| compound | symmetry | theory | calculated energy gap [eV] |
|---|---|---|---|
| NpAc2Na3Te6 | No. 12 | DFT-HSE06 | 2.02 |